First-principles data

Q: What does MACE-MPA-0 (machine-learned potential) give for YRh2Si2 (I4/mmm) (at 6 GPa)?
A: The V/N is 16 Å³ per atom.

Task: estimate the MACE-MPA-0 (machine-learned potential) result for MgCd3Zn4O8 (No. 6) ([001] axis strained uniaxially by +2.25%).
Answer: V/N 14 Å³ per atom

Q: What does PBEsol give for vacancy-ordered double perovskite Cs2PdBr6 (Fm-3m)?
A: The V/N is 33 Å³ per atom.

Q: What does PBE give for NaBaTiBiO6 (No. 216)?
A: The V/N is 14 Å³ per atom.

Task: estimate the PBE result for LaYO3 (P3m1).
Answer: V/N 15 Å³ per atom

Q: What does PBEsol give for RuNi3CuAl5 (No. 99)?
A: The V/N is 12 Å³ per atom.

Task: estimate the MACE-MPA-0 (machine-learned potential) result for MgCa2Zn2O5 (No. 160).
Answer: V/N 15 Å³ per atom

Q: What does PBEsol give for CsCrF3 (No. 12)?
A: The V/N is 19 Å³ per atom.